Calculated properties

r2SCAN meta-GGA run on amorphous Ga-Zn-O with Ga:Zn = 1:5, Zn atom (bonded to 4 O; 3.67 Å from the defect) at interstitial H (charge -1; as H on metal; nearest metals Zn at 1.8 Å, Zn at 1.8 Å, Zn at 2.6 Å, Zn at 2.8 Å and Zn at 2.8 Å) (remark: not checked against measurements; a learned potential made the glass; usually not the lowest form at this charge; without the cell's charged background, about 0.2 eV higher per unit of positive charge; with the core hole its sign may differ) finished: Zn 1s binding energy shift in the initial-state approximation, relative to the Zn mean in the pristine film = -0.37 eV, initial-state Zn 1s core-level binding energy shift relative to the same atom in the defect-free structure = -0.13 eV
r2SCAN meta-GGA run on amorphous Ga-Zn oxide (Ga:Zn = 1:2), Zn atom (bonded to 4 O; 2.66 Å from the defect) at interstitial H (charge +1; as a hydroxyl; nearest metals Zn at 2.4 Å, Ga at 2.4 Å, Zn at 2.5 Å, Zn at 2.7 Å and Ga at 2.9 Å) (remark: not checked against measurements; a learned potential made the glass; without the cell's charged background, about 0.2 eV higher per unit of positive charge; with the core hole its sign may differ) finished: Zn 1s binding energy shift in the initial-state approximation, relative to the Zn mean in the pristine film = 0.32 eV, initial-state Zn 1s core-level binding energy shift relative to the same atom in the defect-free structure = -0.15 eV
r2SCAN meta-GGA run on amorphous In-Zn-O with In:Zn = 1:5, Zn atom (neighbours O at 1.95, 1.96 and 2.04 Å; H at 1.68 Å; nearest metal Zn at 2.97 Å; 1.68 Å from the defect) at an O vacancy holding two H (charge +2; as one H on metal and a hydroxyl; the missing O was bonded to 2 In and 2 Zn; nearest metals Zn at 1.8 Å, In at 2.4 Å, In at 2.4 Å, Zn at 2.8 Å and Zn at 3.6 Å) (remark: not checked against measurements; a learned potential made the glass; without the cell's charged background, about 0.2 eV higher per unit of positive charge; with the core hole its sign may differ) finished: Zn 1s binding energy shift in the initial-state approximation, relative to the Zn mean in the pristine film = 0.45 eV, initial-state Zn 1s core-level binding energy shift relative to the same atom in the defect-free structure = 0.63 eV
r2SCAN meta-GGA run on amorphous In-Zn oxide (In:Zn = 1:2), Zn atom (bonded to 4 O; 2.50 Å from the defect) at interstitial H (charge -1; as a hydroxyl; nearest metals Zn at 2.5 Å, Zn at 2.5 Å, In at 2.7 Å, In at 2.9 Å and Zn at 3.0 Å) (remark: not checked against measurements; a learned potential made the glass; it may ionize in a larger cell; metals trap two of the electrons, and in HSE06 such forms are almost never as stable as charge +1; includes a lasting rearrangement of the glass; without the cell's charged background, about 0.2 eV higher per unit of positive charge; with the core hole its sign may differ) finished: Zn 1s binding energy shift in the initial-state approximation, relative to the Zn mean in the pristine film = -0.16 eV, initial-state Zn 1s core-level binding energy shift relative to the same atom in the defect-free structure = 0.07 eV
r2SCAN meta-GGA run on a-InGaZnO4 at a low density of 5.24 g/cm³, Zn atom (neighbours O at 1.90, 1.97 and 1.98 Å; H at 1.72 Å; nearest metal Ga at 3.01 Å; 1.72 Å from the defect) at an O vacancy holding two H (charge 0; as two H on metals; the missing O was bonded to 1 In, 1 Ga and 1 Zn; nearest metals Ga at 1.7 Å, Zn at 2.0 Å, In at 2.6 Å, Zn at 3.0 Å and In at 3.6 Å) (remark: not checked against measurements; a learned potential made the glass; includes a lasting rearrangement of the glass; with the core hole its sign may differ) finished: Zn 1s binding energy shift in the initial-state approximation, relative to the Zn mean in the pristine film = 0.18 eV, initial-state Zn 1s core-level binding energy shift relative to the same atom in the defect-free structure = -0.05 eV
r2SCAN meta-GGA run on amorphous Ga-Zn-O with Ga:Zn = 2:1, Zn atom (bonded to 4 O; 3.22 Å from the defect) at interstitial H (charge -1; as a hydroxyl; nearest metals Ga at 2.5 Å, Ga at 2.5 Å, Ga at 2.6 Å, Ga at 3.0 Å and Ga at 3.1 Å) (remark: not checked against measurements; a learned potential made the glass; metals trap two of the electrons; includes a lasting rearrangement of the glass; without the cell's charged background, about 0.2 eV higher per unit of positive charge; with the core hole its sign may differ) finished: Zn 1s binding energy shift in the initial-state approximation, relative to the Zn mean in the pristine film = 0.71 eV, initial-state Zn 1s core-level binding energy shift relative to the same atom in the defect-free structure = 0.77 eV
r2SCAN meta-GGA run on amorphous In-Zn-O with In:Zn = 2:1, Zn atom (neighbours O at 1.91, 1.97, 2.04 and 2.06 Å; nearest metal Zn at 2.89 Å; 3.25 Å from the defect) at interstitial H (charge +1; as a hydroxyl; nearest metals Zn at 2.4 Å, In at 2.6 Å, In at 2.8 Å, In at 2.9 Å and In at 3.0 Å) (remark: not checked against measurements; a learned potential made the glass; the structure isn't a minimum in HSE06; without the cell's charged background, about 0.2 eV higher per unit of positive charge; with the core hole its sign may differ) finished: Zn 1s binding energy shift in the initial-state approximation, relative to the Zn mean in the pristine film = 0.62 eV, initial-state Zn 1s core-level binding energy shift relative to the same atom in the defect-free structure = 0.32 eV
r2SCAN meta-GGA run on amorphous In-Zn-O with In:Zn = 1:1, Zn atom (neighbours O at 2.06, 2.07, 2.09 and 2.29 Å; H at 1.74 Å; nearest metal Zn at 2.78 Å; 1.74 Å from the defect) at an O vacancy with one H 2.3 Å away (charge -1; as H on metal; the missing O was bonded to 1 In and 3 Zn; the metals nearest to the vacant site are In at 1.9 Å, Zn at 2.0 Å, Zn at 2.2 Å, Zn at 2.2 Å and In at 3.0 Å) (remark: not checked against measurements; a learned potential made the glass; it may ionize in a larger cell; metals trap two of the electrons, and in HSE06 such forms are almost never as stable as charge +1; without the cell's charged background, about 0.2 eV higher per unit of positive charge; with the core hole its sign may differ) finished: Zn 1s binding energy shift in the initial-state approximation, relative to the Zn mean in the pristine film = 0.23 eV, initial-state Zn 1s core-level binding energy shift relative to the same atom in the defect-free structure = -0.22 eV
r2SCAN meta-GGA run on amorphous 1:3:6 indium-gallium-zinc oxide, Zn atom (bonded to 4 O; 2.60 Å from the defect) at an O vacancy with one H 2.9 Å away (charge -1; as H on metal; the missing O was bonded to 1 Ga and 3 Zn; the metals nearest to the vacant site are Zn at 1.7 Å, Ga at 1.7 Å, Zn at 1.7 Å, Zn at 2.6 Å and Zn at 2.9 Å) (remark: not checked against measurements; a learned potential made the glass; metals trap two of the electrons, and in HSE06 such forms are almost never as stable as charge +1; without the cell's charged background, about 0.2 eV higher per unit of positive charge; with the core hole its sign may differ) finished: Zn 1s binding energy shift in the initial-state approximation, relative to the Zn mean in the pristine film = 0.59 eV, initial-state Zn 1s core-level binding energy shift relative to the same atom in the defect-free structure = 0.21 eV
r2SCAN meta-GGA run on amorphous 1:1:2 indium-gallium-zinc oxide, Zn atom (bonded to 4 O; 3.83 Å from the defect) at an O vacancy holding one H (charge +1; as H on metal; the missing O was bonded to 1 In and 2 Zn; nearest metals Zn at 1.9 Å, Zn at 1.9 Å, In at 2.8 Å, Ga at 3.2 Å and Ga at 3.4 Å) (remark: not checked against measurements; a learned potential made the glass; without the cell's charged background, about 0.2 eV higher per unit of positive charge; with the core hole its sign may differ) finished: Zn 1s binding energy shift in the initial-state approximation, relative to the Zn mean in the pristine film = -0.35 eV, initial-state Zn 1s core-level binding energy shift relative to the same atom in the defect-free structure = -0.63 eV
r2SCAN meta-GGA run on amorphous In-Ga-Zn oxide (In:Ga:Zn = 2:1:3), Zn atom (bonded to 4 O; 3.13 Å from the defect) at an O vacancy holding two H (charge 0; as two H on metals; the missing O was bonded to 3 In and 1 Zn; nearest metals In at 2.0 Å, In at 2.1 Å, Zn at 2.5 Å, In at 2.6 Å and Zn at 3.2 Å) (remark: not checked against measurements; a learned potential made the glass; with the core hole its sign may differ) finished: Zn 1s binding energy shift in the initial-state approximation, relative to the Zn mean in the pristine film = -0.04 eV, initial-state Zn 1s core-level binding energy shift relative to the same atom in the defect-free structure = 0.16 eV
r2SCAN meta-GGA run on amorphous 5:1:6 indium-gallium-zinc oxide, Zn atom (bonded to 3 O; to 4 O without the defect; 3.77 Å from the defect) at interstitial H (charge -1; as a hydroxyl; nearest metals Zn at 2.3 Å, In at 2.5 Å, Ga at 2.8 Å, In at 3.0 Å and Zn at 3.2 Å) (remark: not checked against measurements; a learned potential made the glass; it may ionize in a larger cell; metals trap two of the electrons, and in HSE06 such forms are almost never as stable as charge +1; includes a lasting rearrangement of the glass; without the cell's charged background, about 0.2 eV higher per unit of positive charge; with the core hole its sign may differ) finished: Zn 1s binding energy shift in the initial-state approximation, relative to the Zn mean in the pristine film = 0.47 eV, initial-state Zn 1s core-level binding energy shift relative to the same atom in the defect-free structure = 0.46 eV
r2SCAN meta-GGA run on amorphous In-Zn-O with In:Zn = 1:3, Zn atom (bonded to 4 O; 3.40 Å from the defect) at interstitial H (charge -1; as a hydroxyl; nearest metals In at 2.6 Å, Zn at 2.7 Å, In at 2.7 Å, Zn at 2.9 Å and Zn at 2.9 Å) (remark: not checked against measurements; a learned potential made the glass; it may ionize in a larger cell; metals trap two of the electrons, and in HSE06 such forms are almost never as stable as charge +1; includes a lasting rearrangement of the glass; without the cell's charged background, about 0.2 eV higher per unit of positive charge; with the core hole its sign may differ) finished: Zn 1s binding energy shift in the initial-state approximation, relative to the Zn mean in the pristine film = -0.34 eV, initial-state Zn 1s core-level binding energy shift relative to the same atom in the defect-free structure = -0.01 eV
r2SCAN meta-GGA run on amorphous In-Ga-Zn oxide (In:Ga:Zn = 2:1:2), Zn atom (bonded to 5 O; 3.19 Å from the defect) at interstitial H (charge -1; as a hydroxyl; nearest metals Zn at 2.5 Å, In at 2.8 Å, In at 3.0 Å, In at 3.1 Å and Zn at 3.2 Å) (remark: not checked against measurements; a learned potential made the glass; metals trap two of the electrons, and in HSE06 such forms are almost never as stable as charge +1; without the cell's charged background, about 0.2 eV higher per unit of positive charge; with the core hole its sign may differ) finished: Zn 1s binding energy shift in the initial-state approximation, relative to the Zn mean in the pristine film = -0.27 eV, initial-state Zn 1s core-level binding energy shift relative to the same atom in the defect-free structure = 0.00 eV